Computed values

Q: What does r2SCAN+rVV10 give for a 3-atom Al cluster on Ru(0001), with a quarter layer of O in hcp hollows (2×2) (lowest flat-lying form) (remark: the slab's magnetism may be an artefact)?
A: The shortest Al-Al internuclear distance in the cluster is 2.62 Å, the d_min(O_surf) is 1.83 Å, the net Bader charge of the cluster is 3.26 e, the Σm_Hirshfeld over the cluster atoms (spin only) is 0.0 μ_B and the E_adh, frozen free-cluster reference (positive = bound) is 9.19 eV.